DFT results

crystal	symmetry	case	functional	remark	phonon contribution to the basal-plane electrical resistivity at 300 K [μΩ cm]	ρ_ph(300 K) along c [μΩ cm]	e-ph coupling constant	electron mean free path at 300 K [nm]
Rh5Al	P4/mmm	-	DFT (r2SCAN)	-	12.24	19.85	0.428	4.921
TaW2Ga intermetallic	P4/mmm, tetragonal	using the TaV2Ga cell parameters	DFT-PBEsol	-	33.49	13.93	0.505	4.668
tantalum nickel silicide TaNiSi	F-43m, cubic	(001)-plane biaxial strain: +1%	DFT (r2SCAN)	doubtful	73.03	69.66	1.175	1.482
zirconium molybdenum germanide ZrMo5Ge2	P-4m2, tetragonal	-	DFT (r2SCAN)	-	26.87	38.73	0.511	4.681
HfIr2Cu intermetallic	I4/mmm, tetragonal	-	DFT (r2SCAN)	-	24.88	29.80	0.648	4.491
C1 Ge3	P6_3mc, hexagonal	-	DFT (r2SCAN)	-	47.17	199.6	0.326	7.905
strontium ruthenium phosphide SrRu2P2	I4/mmm, tetragonal	-	DFT-PBEsol	-	25.52	21.22	0.311	8.642
TaNi6In intermetallic	P-6m2, hexagonal	-	DFT (r2SCAN)	-	50.97	25.82	0.209	10.97
Ge1 S1 Sc1	P4/nmm, tetragonal	-	DFT-PBEsol	-	14.84	212.7	0.670	6.579
Ge1 Si7 Ti2 W2	P4mm, tetragonal	-	DFT (r2SCAN)	-	16.54	27.88	0.366	9.750
TaAg2In intermetallic	P4mm, tetragonal	using the ZrAg2In cell parameters	DFT-PBEsol	-	26.64	29.66	0.492	5.629
W5TiAl2 intermetallic	P-4m2, tetragonal	-	DFT (r2SCAN)	-	96.43	54.13	0.530	3.513
As1 Ba4 P1	P4/mmm, tetragonal	-	DFT (r2SCAN)	-	61.39	61.27	0.332	5.509
C2 In1 Si1 V4	P-6m2, hexagonal	using the V4InGaC2 cell parameters	DFT (r2SCAN)	-	26.70	143.3	0.384	4.198
palladium nickel aluminum phosphide PdNi4AlP	P4/mmm, tetragonal	-	DFT (r2SCAN)	-	14.54	8.659	0.100	25.83
Ru2CuAl3 intermetallic	P3m1, trigonal	-	DFT (r2SCAN)	-	35.75	305.6	0.552	4.034
Sc3Ir2Cu intermetallic	P4/mmm, tetragonal	-	DFT (r2SCAN)	-	14.90	9.566	0.272	14.48
TiAg2Sb	P4/mmm	on the lattice of TiCu2Sb	DFT (r2SCAN)	-	9.360	14.82	0.148	14.02
As1 C1 Hf2	R3m, rhombohedral	-	DFT (r2SCAN)	-	34.69	69.22	0.607	3.528
strontium nickel silicide SrNiSi	P4/nmm, tetragonal	-	DFT (r2SCAN)	-	20.92	30.94	0.350	8.173
Ba2SrCaAu intermetallic	P4/mmm, tetragonal	-	DFT (r2SCAN)	-	37.54	44.32	0.194	10.97
barium copper gallium sulfide BaCu2GaS4	I-42m, tetragonal	-	DFT-PBEsol	doubtful	114.8	319.5	0.637	2.544
scandium aluminum silicide ScAlSi	I4/mmm, tetragonal	-	DFT (r2SCAN)	-	19.65	20.22	0.353	8.347
palladium boride PdB	P4/nmm, tetragonal	-	DFT (r2SCAN)	-	13.15	21.94	0.626	8.571
barium gold germanide BaAuGe	P6_3/mmc, hexagonal	-	DFT-PBEsol	-	42.90	294.0	0.813	2.630
Nb6MoZn	I4/mmm	-	DFT (r2SCAN)	-	49.97	67.68	1.284	1.821
NiGe2	I4/mcm	-	DFT-PBEsol	-	18.70	23.38	0.560	5.150
Y3NbRu4	P4/mmm	-	DFT (r2SCAN)	-	5.696	11.05	0.143	21.69
TaGaAl2 intermetallic	I4/mmm, tetragonal	-	DFT (r2SCAN)	-	19.79	27.58	0.121	32.78
NbAu3 intermetallic	P6_3/mmc, hexagonal	using the NbPd3 cell parameters	DFT-PBEsol	-	94.39	100.2	1.183	2.342
BaSrCa2Zn intermetallic	P4/mmm, tetragonal	-	DFT (r2SCAN)	-	86.05	86.10	0.474	3.199
LaTiCu2Ga intermetallic	I-4m2, tetragonal	using the LaTiIr2Ga cell parameters	DFT (r2SCAN)	-	97.95	112.8	0.596	2.469